Calculated properties

With HSE06 hybrid DFT, we obtain for the (010) surface of CoCu2Al4 (space group Cm) (4.1 Å film) (remark: doubtful) a work function of 4.26 eV.